{"compound": "fergusonite lanthanum orthoniobate", "system": "iron substituting for niobium, sublattice concentration 1/4", "method": "PBEsol+SOC", "total magnetic moment per cell [μ_B]": 2.994, "largest on-site spin moment [μ_B]": 2.114, "maximum on-site orbital magnetic moment (absolute value) [μ_B]": 0.028}
{"compound": "NbCa2N3", "space_group": "Cmc2_1", "system": "carbon substituting for nitrogen (5-fold site), x_C = 5.56%", "method": "GGA-PBEsol", "total magnetic moment per cell [μ_B]": 1, "largest on-site spin moment [μ_B]": 0.420}
{"compound": "sinoite (disilicon dinitride oxide)", "system": "gold substituting for silicon, sublattice concentration 1/16", "method": "mBEEF", "total magnetic moment per cell [μ_B]": 1, "largest on-site spin moment [μ_B]": 0.277}
{"compound": "chalcopyrite CuBSe2", "system": "iron substituting for boron, sublattice concentration 1/10", "method": "LDA", "remark": "doubtful: the moment doesn't fit the electron count, so bands are partly filled on this k-mesh", "total magnetic moment per cell [μ_B]": 4.474, "largest on-site spin moment [μ_B]": 3.215}
{"compound": "Al2CuCr", "space_group": "P4/mmm", "system": "manganese substituting for chromium, sublattice concentration 1/8", "method": "r2SCAN+rVV10", "remark": "doubtful", "total magnetic moment per cell [μ_B]": 21.41}
{"compound": "palmierite-type Ba3Nb2O8", "space_group": "R-3m", "system": "Hf substituting for Nb, 1 in 4", "method": "r2SCAN+D3(BJ)", "total magnetic moment per cell [μ_B]": 1, "largest on-site spin moment [μ_B]": 0.235}
{"compound": "CsCl-type CoSi", "space_group": "Pm-3m", "system": "In substituting for Co, 12.5% In", "method": "GGA-PBEsol", "remark": "doubtful", "total magnetic moment per cell [μ_B]": 0.473}
{"compound": "zinc-blende tin monocarbide", "system": "neutral vacant tin site, 32 atoms per supercell", "method": "GGA-PBEsol", "total magnetic moment per cell [μ_B]": 2, "largest on-site spin moment [μ_B]": 0.229}
{"compound": "CsCOF3", "space_group": "P21/c", "system": "neutral F vacancy (2-fold site), 24-atom cell", "method": "GGA-PBEsol", "total magnetic moment per cell [μ_B]": 1, "largest on-site spin moment [μ_B]": 0.207}
{"compound": "2H-WTe2", "space_group": "P63/mmc", "system": "Ni substituting for W, 1 in 8", "method": "DSH", "remark": "doubtful: the moment doesn't fit the electron count, so bands are partly filled on this k-mesh", "total magnetic moment per cell [μ_B]": 1, "largest on-site spin moment [μ_B]": 1.077}
{"compound": "MnRaTeO6", "space_group": "P312", "system": "neutral xenon in an interstitial position, 27 atoms per supercell", "method": "r²SCAN", "total magnetic moment per cell [μ_B]": 9, "largest on-site spin moment [μ_B]": 2.601}
{"compound": "chalcopyrite silver indium disulfide", "system": "iridium substituting for indium, sublattice concentration 1/8", "method": "GGA-PBEsol", "remark": "doubtful: the moment doesn't fit the electron count, so bands are partly filled on this k-mesh", "total magnetic moment per cell [μ_B]": 0.889, "largest on-site spin moment [μ_B]": 0.340}
{"compound": "2H-SiC", "space_group": "P63mc", "system": "Se substituting for C, 1 in 36", "method": "GGA-PBEsol", "remark": "doubtful: the moment doesn't fit the electron count, so bands are partly filled on this k-mesh", "total magnetic moment per cell [μ_B]": 0.553, "largest on-site spin moment [μ_B]": 0.015}
{"compound": "M-type lutetium orthotantalate", "space_group": "C2/c", "system": "cadmium substituting for lutetium, sublattice concentration 1/4", "method": "r²SCAN", "total magnetic moment per cell [μ_B]": 0.992, "largest on-site spin moment [μ_B]": 0.108}
{"compound": "Pt2VS4Te2", "space_group": "P-1", "system": "neutral vacant platinum site, 36 atoms per supercell", "method": "HISS", "total magnetic moment per cell [μ_B]": 1.263, "largest on-site spin moment [μ_B]": 1.768}
{"compound": "Sn3S2Se4", "space_group": "P-3m1", "system": "arsenic substituting for sulfur, sublattice concentration 1/8", "method": "r2SCAN+D3(BJ)", "total magnetic moment per cell [μ_B]": 1, "largest on-site spin moment [μ_B]": 0.256}
{"compound": "AgCr3O8", "space_group": "P-1", "system": "manganese substituting for chromium (6-fold site), sublattice concentration 1/9", "method": "r²SCAN", "total magnetic moment per cell [μ_B]": 10, "largest on-site spin moment [μ_B]": 3.338}
{"compound": "Sr2CN2ClBr", "space_group": "Cm", "system": "gallium substituting for carbon, x_Ga = 25%", "method": "GGA-PBEsol", "total magnetic moment per cell [μ_B]": 1, "largest on-site spin moment [μ_B]": 0.324}
{"compound": "VMgO3", "space_group": "Cmcm", "system": "sodium substituting for magnesium, sublattice concentration 1/6", "method": "HSE", "total magnetic moment per cell [μ_B]": 5, "largest on-site spin moment [μ_B]": 0.798}
{"compound": "CsB3H8 (cesium octahydridotriborate)", "space_group": "Cmcm", "system": "neutral vacant hydrogen site (site 1 of 3), 72 atoms per supercell", "method": "r²SCAN", "total magnetic moment per cell [μ_B]": 1, "largest on-site spin moment [μ_B]": 0.063}
{"compound": "ordered In0.75Ga0.125Al0.125N", "space_group": "Pm", "system": "neutral vacant indium site (site 4 of 6), 32 atoms per supercell", "method": "r²SCAN", "total magnetic moment per cell [μ_B]": 3, "largest on-site spin moment [μ_B]": 0.691}
{"compound": "ilmenite-type calcium metastannate", "system": "gallium substituting for tin, x_Ga = 12.5%", "method": "revTPSS", "total magnetic moment per cell [μ_B]": 1, "largest on-site spin moment [μ_B]": 0.099}
{"compound": "Al5InSb6", "space_group": "Pm", "system": "neutral vacant antimony site (site 5 of 6), 24 atoms per supercell", "method": "SCAN", "remark": "doubtful", "total magnetic moment per cell [μ_B]": 0.334, "largest on-site spin moment [μ_B]": 0.033}
{"compound": "cubic magnesium dioxide", "system": "palladium substituting for magnesium, sublattice concentration 1/16", "method": "AM05", "total magnetic moment per cell [μ_B]": 1.998, "largest on-site spin moment [μ_B]": 1.174}
{"compound": "Zn3SbI3", "space_group": "Pm", "system": "neutral Zn-on-Sb antisite, 28-atom cell", "method": "HSE", "remark": "doubtful", "total magnetic moment per cell [μ_B]": 0.000, "largest on-site spin moment [μ_B]": 0.000}
{"compound": "RuI3 (ruthenium triiodide)", "space_group": "P6_3/mcm", "system": "manganese substituting for ruthenium, sublattice concentration 1/6", "method": "HSE", "total magnetic moment per cell [μ_B]": 1.002, "largest on-site spin moment [μ_B]": 4.318}
{"compound": "ordered Cd0.875Zn0.125Se0.625Te0.375", "space_group": "P3m1", "system": "bismuth substituting for selenium (site 3 of 5), sublattice concentration 1/15", "method": "r²SCAN", "remark": "doubtful: the moment doesn't fit the electron count, so bands are partly filled on this k-mesh", "total magnetic moment per cell [μ_B]": 0.503, "largest on-site spin moment [μ_B]": 0.127}
{"compound": "MnTl2Cl2Br4", "space_group": "I4/mmm", "system": "neutral vacant bromine site, 36 atoms per supercell", "method": "GGA-PBEsol", "total magnetic moment per cell [μ_B]": 13, "largest on-site spin moment [μ_B]": 3.446}
{"compound": "Cr2FeKO8", "space_group": "C2/m", "system": "neutral iron-on-chromium antisite, 36 atoms per supercell", "method": "r²SCAN", "remark": "not the ground state", "total magnetic moment per cell [μ_B]": 17, "largest on-site spin moment [μ_B]": 3.964}
{"compound": "CoSc7Cl12", "space_group": "R-3", "system": "zirconium substituting for scandium (next to 5 Cl and 1 Co), sublattice concentration 1/14", "method": "vdW-DF2", "total magnetic moment per cell [μ_B]": 0.999, "largest on-site spin moment [μ_B]": 0.466}
{"compound": "Mg2Si (dimagnesium silicide)", "space_group": "Fm-3m", "system": "neutral vacant silicon site, 48 atoms per supercell", "method": "GGA-PBEsol", "remark": "doubtful: the moment doesn't fit the electron count, so bands are partly filled on this k-mesh", "total magnetic moment per cell [μ_B]": 1.7, "largest on-site spin moment [μ_B]": 0.015}
{"compound": "Zn5CdO6", "space_group": "C2/m", "system": "neutral vacant zinc site (site 3 of 3), 24 atoms per supercell", "method": "r2SCAN+D3(BJ)-ATM", "total magnetic moment per cell [μ_B]": 2, "largest on-site spin moment [μ_B]": 0.186}